compound, symmetry, theory, remark, enthalpy of formation [eV per atom]
CdAg5, P4/mmm, LDA, doubtful: it includes the strain energy of another functional's geometry, 0.01